- amorphous InGaZnO4, O atom (bonded to 2 In and 2 Zn; 2.86 Å from the defect) at interstitial H (charge -1; as H on metal; nearest metals Zn at 1.8 Å, Ga at 1.8 Å, In at 2.1 Å, In at 2.7 Å and Zn at 3.1 Å): DFT-r2SCAN (remark: not checked against measurements; a learned potential made the glass; usually not the lowest form at this charge; without the cell's charged background, about 0.2 eV higher per unit of positive charge; with the core hole its sign may differ) O 1s BE shift (initial state only) vs. mean O BE of the defect-free film -0.36 eV, initial-state contribution to the O 1s binding energy shift, referenced to the same atom with no defect present -0.12 eV